N vacancy plus H close to the interface between SiO2 and a polar face of GaN, 5.9 Å deep in GaN, interface 2, N-face (000-1) GaN/SiO2 by HISS (remark: one site in one model; not checked against measurements) -> binding energy (positive if bound) relative to a free H atom (charge +1 before and after) 1.24 eV, binding energy (positive if bound) relative to a free H atom (charge 0 before and after) 2.40 eV, binding energy (positive if bound) relative to a free H atom (Fermi level at the CBM of GaN) 1.94 eV
an O vacancy with added H near the interface of orthorhombic Hf0.5Zr0.5O2(100) on amorphous SiO2, 1.8 Å into the orthorhombic Hf0.5Zr0.5O2 from interface 1 by HISS (remark: one site in one model; not checked against measurements) -> binding energy (positive if bound) relative to a free H atom (charge +1 before and after) 3.76 eV, binding energy (positive if bound) relative to a free H atom (charge 0 before and after) 2.87 eV, binding energy (positive if bound) relative to a free H atom (charge -1 before and after) 3.42 eV, binding energy (positive if bound) relative to a free H atom (Fermi level at the CBM of orthorhombic Hf0.5Zr0.5O2) 2.84 eV